First-principles data

*CH₃CNCH₃ → *CH₃CNCH₂ + *H on the Al/Rh-terminated RhAl(110) facet / harmonic transition-state theory on optB88-vdW//rev-vdW-DF2 (remark: the same calculation in rev-vdW-DF2 missed its lab check on barriers) / log₁₀ of the forward rate constant k_f (s⁻¹) at 200 °C: -0.7 / log₁₀ of the forward rate constant k_f (s⁻¹) at 300 °C: 1.6 / log₁₀ of the forward rate constant k_f (s⁻¹) at 400 °C: 3.2 / log10 k_b (s⁻¹ per site, unit coverages) at 300 °C: 7.0